First-principles data

We ran r²SCAN on r²SCAN+rVV10 geometries on Ta-substituted 2H-MoSe2 (P63/mmc, 3.12% of Mo replaced, N_Ta = 5.0×10²⁰ cm⁻³) (bulk layered crystal, periodic array of neutral dopants, at the undoped r2SCAN+rVV10 lattice, no spin-orbit coupling) (remark: not checked against measurements) and found that its band velocity renormalization v/v_undoped at the Fermi surface (corrected for Brillouin-zone folding) is 0.96, its band-unfolding weight on the Fermi surface is 77 %, its Ta-projected weight of the band at EF is 5.1 % and its projected weight of the undoped band on the atom to be replaced, at the Fermi surface is 2.2 %. When the reaction BuPO3H2 → O2P(OH)Bu* + H* (by O-H scission; BuPO3H2 = butylphosphonic acid) on Co (0001), bare (1.47 nm² cell) is calculated with rev-vdW-DF2//r²SCAN+rVV10 (remark: not checked against measurements), the ΔE, separated reactants → adsorbed products, annealed surface is -1.96 eV. We ran PBEsol (partly with r²SCAN force constants) + T-matrix and Boltzmann transport on a Hf-for-Ge substitution in argutite (germania) (neutral, 1e20 defects/cm³) (remark: the same calculation in r2SCAN missed its lab check) and found that its average inverse phonon lifetime due to defects at 1.5 THz is 22 ns⁻¹, its average inverse phonon lifetime due to defects at 2 THz is 18 ns⁻¹, its average inverse phonon lifetime due to defects at 3 THz is 47 ns⁻¹, its average inverse phonon lifetime due to defects at 4 THz is 110 ns⁻¹, its average inverse phonon lifetime due to defects at 6 THz is 64 ns⁻¹ and its average inverse phonon lifetime due to defects at 8 THz is 70 ns⁻¹. We ran RPBE//r²SCAN+rVV10 on the reaction Sn(HCOO)3* + HCOOH(g) → Sn(HCOO)4* + H* (on O) at a top Sn atom (originally bonded to 5 O) on bare (110) surface of rutile SnO2 (1.29 nm² cell) (remark: not checked against measurements; a state may be metastable; sensitive to the slab's thickness; the last uptake includes an O atom's return to its site) and found that its reaction energy of the ligand's uptake is 0.48 eV. When LuIr3B2 in P6/mmm, No. 191 (r2SCAN structure) is calculated with r2SCAN, the ballistic conductance per unit area across the (0001) plane is 0.664 ×10¹⁵ S/m², the ballistic conductance per unit area across the (10-10) plane is 0.341 ×10¹⁵ S/m², the ballistic conductance per unit area across the (11-20) plane is 0.343 ×10¹⁵ S/m² and the ballistic conductance per unit area across the (10-11) plane is 0.605 ×10¹⁵ S/m². We ran PBE0-D3(BJ)//ωB97X-D3(BJ) on gaseous SnF3I (name: trifluoroiodotin) (remark: not checked against measurements; probably a little low, as the bonds to iodine come out too short) and found that its electron affinity (vertical) is 1.56 eV and its vertical detachment energy of the anion is 3.68 eV. When the complex of HfHF3 with SiHCl2F formed when HfF4 and SiH2Cl2 exchange ligands in the gas phase (singlet) is calculated with PBE0-D3(BJ)//ωB97X-D3(BJ) (remark: not checked against measurements), the H_rel (298 K, separated reactants as zero) is 51.0 kJ mol⁻¹. We ran r²SCAN-D4//ωB97X-D3(BJ) on the gas-phase dissociative ionization e⁻ + TaCl(OMe) → TaCl⁺ + OCH3 + 2 e⁻ (remark: not checked against measurements; a ground state's spin is unsure) and found that its minimum energy thermochemically required for the reaction at 0 K is 12.72 eV. We ran RPBE//rev-vdW-DF2 on the reaction TiCl4* + Si* → TiCl3* + SiCl* on Si/Ti-terminated C54-TiSi2(131) (axes a < b < c) (remark: the barrier may be too low, as DFT didn't follow the whole path) and found that its ETS − EIS, with the reactants adsorbed separately as the initial state is 0.73 eV. When an adlayer of NiCp on Ni/Si-terminated NiSi(010) (axes b < a < c) (1.16 nm² cell) is calculated with optB88-vdW//rev-vdW-DF2 (remark: not checked against measurements), the E_form per adsorbate (mean, 0.9 nm⁻², reference states Ni(s), CH4(g), H2(g)) is 4.13 eV, the E_form per adsorbate (mean, 1.7 nm⁻², reference states Ni(s), CH4(g), H2(g)) is 4.25 eV and the E_form per adsorbate (mean, 2.6 nm⁻², reference states Ni(s), CH4(g), H2(g)) is 4.32 eV. We ran r²SCAN+rVV10 on t-HfO2 (space group P42/nmc) co-doped with 12.5% Al and 6.25% Ti on cation sites plus 3.12% compensating V_O per O site (stress-free, one quasi-random Hf26Al4Ti2O62 cell) (remark: this method missed its lab check; the polar phase is strongly distorted; the tetragonal cell is distorted, and is tetragonal only on average) and found that its relative energy with respect to the ferroelectric Pca2_1 phase is -46.0 meV per formula unit. We ran r²SCAN+rVV10 on a neutral Pb atom on Si's site in hydrogen-covered Si(001) with a (2×1) reconstruction (2.36 nm² cell) and found that its mean length of the Pb atom's bonds to the host (in the sixth atomic layer) is 2.57 Å and its mean length of the Pb atom's bonds to the host (in the ninth atomic layer) is 2.57 Å. When the metal atom (of those within 4 Å) whose 1s level changes most at an O vacancy (charge +2) in underdense amorphous InGaZnO4 of density 5.24 g/cm³ is calculated with r²SCAN ΔSCF (remark: not checked against measurements; a learned potential made the glass; some sites aren't minima in HSE06; most sites include a lasting rearrangement of the glass), the 1σ scatter in ΔEB(Zn 2p) over 20 sites where the atom is Zn is 0.52 eV. When gaseous RhOF (name: fluorooxorhodium) is calculated with ωB97M-V//ωB97X-D3(BJ) (remark: not checked against measurements), the IP_vert is 10.68 eV, the adiabatic ionization energy is 10.32 eV, the electron affinity (vertical) is 2.54 eV, the adiabatic EA is 2.69 eV and the vertical detachment energy of the anion is 2.87 eV. We ran ωB97X-D3(BJ) on the gas-phase reaction HfCpCl3 + SiH3OH → Hf(OSiH3)Cl3 + CpH (second reactant: a molecular model of a lone silanol, in its smallest model; surface modeled: silica) and found that its distance between the Hf and C atoms of the reacting bond in the first reactant is 2.47 Å, its Hf-C Mayer BO (reacting bond, reactant 1) is 1.82, its Hf Hirshfeld charge (first reactant) is 0.56 e, its bond distance d(H–O) (reactant 2, reacting bond) is 0.96 Å and its second-reactant Mayer bond order for the H–O bond that undergoes reaction is 0.94. We ran LDA on In,Nb-codoped polar orthorhombic Hf0.5Zr0.5O2 (Pca2₁) with 12.5% In and 12.5% Nb on the cation sites (stress-free, one quasi-random Hf12Zr12In4Nb4O64 cell, uniform polarization reversal with oxygen crossing the cation planes, through Pbcm) (remark: not checked against measurements) and found that its ΔEsw (switching barrier) is 130.4 meV per formula unit, its energy difference between the reversed and initial states at fixed dopant positions is 2.0 meV per formula unit and its c-axis spontaneous polarization, half the polarization change on switching is 66.9 μC/cm².